| crystal | space group | case | theory | remark | result |
|---|---|---|---|---|---|
| all-amorphous Al2O3-on-InGa3Zn2O8 stack | - | O atom (bonded to 1 O at 1.48 Å and 2 In at 2.07 to 2.44 Å; 2.8 Å from the defect's centre; 5.8 Å into the amorphous InGa3Zn2O8 from the other interface) at interstitial O (charge 0; 6.4 Å into the amorphous InGa3Zn2O8 from the interface) in a stack | r²SCAN ΔSCF on HSE06 geometries | atoms' shifts narrowly missed their lab check; one small model of the interface; includes a wider rearrangement of the stack; atoms move off their sites; a final state kept from drawing electrons into an empty level | O 1s core-level shift relative to the same atom in the defect-free structure 1.48 eV |
| Ga3AlP4 | P-43m | Ti on Ga's site, an ordered alloy | r²SCAN with HSE06 band edges | less sure for a partly filled d or f shell; this method missed its lab check | (0/+) level relative to the valence band maximum 0.93 eV; (0/+) level's depth below the conduction band minimum 1.36 eV; (-/0) level relative to the valence band maximum 1.75 eV; (-/0) level's depth below the conduction band minimum 0.54 eV |
| substitutional Fe on an Ga site near the amorphous SiO2/amorphous InGaZnO4 interface | - | depth in a-InGaZnO4 = 2.6 Å, relative to interface 1 | DFT (r2SCAN) | one site in one model; shallow levels aren't counted | q(EF = E_VBM), a-InGaZnO4 1 e; thermodynamically stable charge state for EF at the a-InGaZnO4 CBM 0.00 e |
| Si3N4 (amorphous, surface NH2: 4.3 nm⁻², surface NH: 4.3 nm⁻²) | - | band of the bend of NH bonded to two Si (mixed with the rock of CH3 bonded to N; antisymmetric Si-N stretch of NH bonded to two Si; one mode per cell) at the reacting site after the step N-H* + Hf(NMe2)4 → N-Hf(NMe2)3* + HNMe2, cell covering 1.2 square nanometres | r²SCAN+rVV10 | such values missed their lab check in r2SCAN+rVV10; one small patch, and a learned potential made the glass; the product may have lower forms | harmonic vibrational frequency 1097 cm-1 |
| Al3Hf | I4/mmm | interstitial Hf, D022 structure | DFT (r2SCAN) | this method missed its lab check on diffusion in compounds; its lowest form is Hf on Al's site plus Al interstitial; a lower path may exist | basal-plane migration energy 1.50 eV; sum of defect formation energy and basal-plane migration barrier, stoichiometric crystal at 300 °C 3.33 eV; basal-plane migration barrier relative to the lowest metastable state on the path 0.68 eV; migration energy along the c axis 2.87 eV; activation enthalpy for diffusion parallel to c, ΔHf + ΔHm, at stoichiometry and 300 °C 4.71 eV; c-direction migration barrier Em (reference: lowest metastable intermediate on the path) 2.77 eV |
| a regular Si-Si bond with added N near the interface of SiO2 on Si(001) (model 2) | - | 1.9 Å into the Si from interface 1 | hybrid DFT (HSE06) | one site in one model; the defect moves or rebonds away from this site; not checked against measurements | defect passivation energy with chemical potentials set by N2 molecules (Fermi energy at Si midgap, negative if exothermic) -1.13 eV; reaction energy for passivation by NH3 with release of 3/2 H2 (EF at Si mid-gap, negative = exothermic) -0.02 eV |
| amorphous GaZnO_x (Ga/Zn = 1/2) | - | O atom (neighbours Ga at 1.89 Å (which has 4 O), Zn at 2.00 Å (4 O), Zn at 2.04 Å (3 O), Zn at 2.11 Å (5 O); 2.8 Å from the defect) at an O vacancy (charge +2; the missing O was bonded to 1 Ga and 3 Zn; nearest metals Zn at 2.1 Å, Zn at 2.3 Å, Zn at 2.5 Å, Ga at 3.1 Å and Zn at 3.3 Å) | LAK ΔSCF on r²SCAN geometries | not checked against measurements; a learned potential made the glass; includes a lasting rearrangement of the glass; without the cell's charged background, about 0.2 eV higher per unit of positive charge | O 1s XPS binding energy shift vs. the mean over O atoms in the defect-free film 0.16 eV |
| V_As near the Al0.25Ga0.75As/GaAs(001) interface, with the Al0.25Ga0.75As pseudomorphic | - | 5.0 Å into the Al0.25Ga0.75As from interface 1, at a site bonded to 1 Al + 3 Ga, Fermi level at the VBM of GaAs, against grey As | DFT (r2SCAN) | one site in one model; the defect moves or rebonds away from this site; not converged with the cell's size; not checked against measurements | formation energy of the defect with charge q = -3 5.77 eV |
| TiSi2 | Fddd, #70 | randomly distributed Al_Si substitutional defects, concentration 4% on the silicon sublattice, 2.9 per 100 sites overall, frozen ions, orientationally averaged | r²SCAN + Kubo-Greenwood on PBEsol geometries | the extrapolation to zero broadening is over 20% unsure | residual resistivity ρ0 8.6 micro-ohm cm; residual resistivity per unit defect concentration 3.0 μΩ cm per % of sites |
| MgZn3Se4 | P-43m | Ge on Mg's site, an ordered alloy | hybrid DFT (HSE06) | - | shortest Ge–Se bond length, q = +2 2.39 Å; displacement of Ge from the lattice site in charge state +2 0.02 Å; shortest Ge–Se bond length, q = +1 2.54 Å; displacement of Ge from the lattice site in charge state +1 0.00 Å; shortest Ge–Se bond length, q = 0 2.66 Å; displacement of Ge from the lattice site in charge state 0 0.01 Å |
| gaseous TeH(NCO) | - | name: hydrido(isocyanato)tellurium | binary-encounter-Bethe (BEB) theory on Hartree-Fock orbitals with an ωB97M-V threshold | this method missed its lab check | peak electron-impact total ionization cross section (TICS) 8.98 Å² |
| ordered AlSb0.125As0.875 | F-43m, #216 | boron interstitial, chemically ordered alloy, elemental reservoirs (Δμi = 0 for all species) | r²SCAN with HSE06 band edges | a lower state may be missing; not checked against measurements | formation energy (EF = Eg/2) 3.80 eV; equilibrium charge state for a mid-gap Fermi level 1 e |
| theta-Al2O3 | - | silicon–silicon defect pair (Si_Al–Si_Al), charge +1, spin 1/2, on the Al site with 4 O at a mean 1.77 Å and the Al site with 4 O at a mean 1.77 Å, about Cs symmetry, nucleus: Al with 6 O at 1.86 to 2.06 Å, 3.43 Å from the atom with the most spin, mean of 2 alike | hybrid DFT (HSE06) | this charge is never the stable one; the isotropic part lacks core polarization | ²⁷Al Fermi contact coupling A_iso 19.5 MHz; axial part b of the aluminum-27 hyperfine interaction (A∥ = A_iso + 2b) 1.33 MHz |
| clean Ta(110) | - | surface Ta atom (bonded to 10 Ta, and to Cl and Hf of the adsorbate; level with the adsorbate-free surface's top heavy atom; one of 2 alike) beside the adsorbed product of the step HfCl4 → HfCl3* + Cl*, adsorbed at a surface density of 0.81 × 10¹⁴ per cm² | RPBE ΔSCF on r²SCAN+rVV10 geometries | its lab check passed, but had no case like this; the product may have lower forms | Ta 4f7/2 BE (vs. EF, one-point calibration to experiment) 21.74 eV; Ta 4f7/2 core-level shift with respect to the substrate line 0.18 eV |
| hydroxylated (101) face of α-cristobalite SiO2 with 4.9 OH nm⁻² present as single silanols | - | band of the rock of CH3 bonded to Si (mixed with the antisymmetric Si-C stretch of CH3 bonded to Si; the 2nd highest in wavenumber of 3 such; 2 modes per cell) at the reacting site before the step O-SiMe3* + SiCl4 → O-SiCl3* + SiMe3Cl (earlier: SiMe3(NMe2) binds at O-H and loses NMe2 as HNMe2), cell covering 1.6 square nanometres | r²SCAN+rVV10 | such values missed their lab check in r2SCAN+rVV10 | intensity-weighted centroid of the harmonic frequencies 763 cm-1; ν̃_harm with H replaced by ²H 622 cm-1 |
| gas-phase ion-pair formation e⁻ + V(SiMe3)Cl3 → V(SiMe3)Cl2⁺ (rearranged) + Cl⁻ + e⁻ | - | - | ωB97M-V//ωB97X-D3(BJ) | not checked against measurements | thermochemical threshold at 0 K 6.19 eV |